r²SCAN run on Sc2PdAl in P4/mmm finished: G-modulus = 45 GPa, Young's modulus E = 117 GPa
r2SCAN+rVV10 run on NaCl-type scandium arsenide finished: G-modulus = 63 GPa, Young's modulus E = 154 GPa
r²SCAN run on hemusite (MoSnCu6S8) finished: G-modulus = 25 GPa, Young's modulus E = 67 GPa
r²SCAN run on ZnNdCsTe3 in Cmcm, no. 63 finished: G-modulus = 9.7 GPa, Young's modulus E = 24.9 GPa
r²SCAN run on hafnium disulfide in P-3m1, no. 164 finished: G-modulus = 20 GPa, Young's modulus E = 49 GPa
r2SCAN+rVV10 run on gallium(III) telluride in Cc, no. 9 finished: G-modulus = 20 GPa, Young's modulus E = 49 GPa
r²SCAN run on AgZn2InTe4 in I-42m finished: G-modulus = 19 GPa, Young's modulus E = 49 GPa
r²SCAN run on Li4Ba3As4 in Immm finished: G-modulus = 27 GPa, Young's modulus E = 66 GPa
r2SCAN+rVV10 run on Be2Nb in P6_3/mmc, no. 194 finished: G-modulus = 115 GPa, Young's modulus E = 277 GPa
r2SCAN+rVV10 run on ZnBe3Ta2 in P6_3/mmc, no. 194 finished: G-modulus = 125 GPa, Young's modulus E = 302 GPa
r2SCAN+U run on MnMgGe2O6 in R3, no. 146 finished: G-modulus = 88 GPa, Young's modulus E = 229 GPa
r2SCAN+rVV10 run on BiScTeO6 in P-31c finished: G-modulus = 65 GPa, Young's modulus E = 169 GPa